Computed values

| compound | symmetry | system | method | remark | defect formation enthalpy ΔH_f [eV] |
|---|---|---|---|---|---|
| Ru5Rh | P-6m2 | neutral N interstitial, 54-atom cell, Rh-rich | SevenNet-0 (machine-learned potential) | - | 0.69 |
| Mg₃Zr₂Ga₃ | Pmmm | Va_{Zr}⁰, 32-atom cell, from the pure elements | vdW-DF-C09 | doubtful: it includes the strain energy of another functional's geometry | 2.13 |